Computed values

SiH3SiH* dissociation to SiH3* + SiH* on Si-terminated MoSi2(112) (tetragonal phase) by harmonic transition-state theory on r²SCAN+rVV10//rev-vdW-DF2 (remark: the same calculation in rev-vdW-DF2 missed its lab check on barriers; the surface itself rearranges) → log10 of the backward rate constant in site⁻¹ s⁻¹ at 300 °C and unit coverages 3.1
ruthenium monosilicide (Pm-3m), hydrogen interstitial (H_i), p(H2) = 1 bar, compound formation neglected by RPBE on rescaled r²SCAN geometries (remark: not checked against measurements) → log10 of the equilibrium concentration of dissolved H in atoms per host atom at 100 °C -28.2, log10 of the equilibrium concentration of dissolved H in atoms per host atom at 400 °C -16.9, log10 of the equilibrium concentration of dissolved H in atoms per host atom at 800 °C -11.6
the reactant complex of the gas-phase protolysis RhCl(CO)2 + (CH3)3CNH2 → Rh((CH3)3CNH)(CO)2 + HCl, singlet by ωB97X-D3(BJ) → interatomic distance R(Rh-Cl) for the bond cleaved during the reaction 2.33 angstrom, MBO(Rh–Cl) for the bond broken during the reaction 0.70, interatomic distance R(H-N) for the bond cleaved during the reaction 1.02 angstrom, MBO(H–N) for the bond broken during the reaction 0.93, r_Rh–N (bond formed during the reaction) 2.13 angstrom, Mayer bond order for the rhodium–nitrogen bond established in the course of the reaction 0.40
bixbyite In2O3 (Ia-3), Li on In's site, on the 24d site with 6 O neighbours at a mean 2.19 Å by r²SCAN with HSE06 band edges + a polaron self-interaction correction (remark: a charge may not be stable; the host's gap may be too narrow; the carriers probably lie mostly on the host's atoms) → charge-state transition level (0/-1) referenced to the VBM 1.64 eV, charge-state transition level (0/-1) under the CBM 0.97 eV, charge-state transition level (-1/-2) referenced to the VBM 1.70 eV, charge-state transition level (-1/-2) under the CBM 0.91 eV
non-crystalline InGaZnO4 formed by cooling at 3 kelvin per picosecond, Zn atom (neighbours O at 1.96, 2.00, 2.06 and 2.22 Å; H at 1.74 Å; nearest metal In at 2.86 Å; 1.74 Å from the defect) at an O vacancy holding one H (charge -1; as H on metal; the missing O was bonded to 2 Ga and 1 Zn; nearest metals Zn at 1.4 Å, Ga at 1.4 Å, Ga at 2.0 Å, Zn at 3.4 Å and Zn at 3.7 Å) by LAK ΔSCF on r²SCAN geometries (remark: not checked against measurements; a learned potential made the glass; it may ionize in a larger cell; metals trap two of the electrons, and in HSE06 such forms are almost never as stable as charge +1; without the cell's charged background, about 0.2 eV higher per unit of positive charge) → Zn 2p binding energy relative to the average for zinc in the defect-free film -0.43 eV
bare Mo(110), bis(ethylcyclopentadienyl)ruthenium adsorbed on a full inhibitor layer of butylphosphonic acid (bound by BuPO3H2 → PC4H10O3* + ½ H2; 5.9 per nm²), 1.54 nm² cell, gas at 10 Pa by transition-state theory on optB88-vdW//r²SCAN+rVV10 (remark: not checked against measurements; with estimated vibrations) → log₁₀ of the equilibrium fractional surface coverage of the undissociated molecule at 250 °C, reactions excluded -8.6
rhodium (Fm-3m), boron atoms inserted at random interstitial positions, mean over directions with stationary atoms, 5.8 defects for every 100 sites of the host lattice by r²SCAN + Kubo-Greenwood on PBEsol geometries (remark: not checked against measurements) → residual resistivity ρ0 8.2 micro-ohm cm, residual resistivity per unit defect concentration 1.4 μΩ cm per % of sites
GeCl4 bound to hydroxylated monoclinic ZrO2(-111), areal density of bridging OH 4.5/nm², undissociated, 0.75 molecules/nm² by r²SCAN+rVV10 (remark: a bond of the surface opens) → q_ads (Bader, net) -0.26 e, adsorbate-induced shift of the vacuum level 1.01 eV
low quartz (silica), copper–carbon complex (Cu_i–C_Si), charge +1, atom: O with 1 C at 1.45 Å, 1 Si at 1.68 Å and 1 Cu at 2.06 Å, 1.4 Å from the defect by PBEsol ΔSCF on r²SCAN geometries (remark: such values missed their lab check) → O 1s binding energy shift with respect to the pristine bulk 1.64 eV
Si0.5Ge0.5(100)-p(2×2) (bare surface, buckled dimers), reaction Ge2H6 → GeH2(GeH3)* + H*, 1.22 nm² supercell by r²SCAN+rVV10 (remark: not checked against measurements; one random arrangement of the alloy) → ΔE, separated reactants → adsorbed products -2.15 eV
gaseous MoF3Cl2⁺, cation of: dichlorotrifluoromolybdenum by ωB97M-V//ωB97X-D3(BJ) → 2S+1 (ground state) 1
HfF4(100) with one added HfF4 unit, reaction Hf(acac)* + F* + Sn(acac)2(g) → Hf(acac)2* + SnF(acac)(g) at the added Hf atom (originally bonded to 6 F), 1.52 nm² cell by ωB97M-V//r²SCAN+rVV10 (remark: not checked against measurements) → reaction energy for uptake of the ligand -0.81 eV